Simulation summary

Q: What does RPBE + dilute-defect thermodynamics give for RuAl [Pm-3m] (0.2 at.% excess Ru) (remark: the same calculation in r2SCAN missed its lab check on diffusion in compounds; a lower path may exist; uses lower magnetic states in which it wasn't relaxed)?
A: The effective activation energy for divacancy-mediated diffusion at 300 °C (formation + migration) is 5.59 eV and the apparent activation energy for interstitial-mediated diffusion at 300 °C, Al interstitial, formation plus migration is 5.93 eV.

Q: What does HSE give for the carbon–carbon complex (C_O–C_O) in baddeleyite-type HfO2 (q = -1, S = 1/2, 4-fold and 3-fold coordinated O sites with mean Hf–O distances of 2.20 and 2.08 Å, approximate C1 symmetry)?
A: The total carbon spin population is 0.61 electrons, the total hafnium spin population is 0.23 electrons and the total oxygen spin population is 0.16 electrons.